{"compound": "InGaZnO4 quenched into the amorphous state at 3 K ps⁻¹", "system": "In atom (bonded to 5 O; 3.79 Å from the defect) at interstitial H (charge +1; as a hydroxyl; nearest metals Zn at 2.5 Å, Zn at 2.6 Å, In at 2.7 Å, Zn at 2.9 Å and Zn at 3.0 Å)", "method": "DFT (r2SCAN)", "remark": "such values missed their lab check, which had only other elements; a learned potential made the glass", "¹¹⁵In NQCC (C_Q) [MHz]": -147, "electric field gradient asymmetry parameter": 0.74}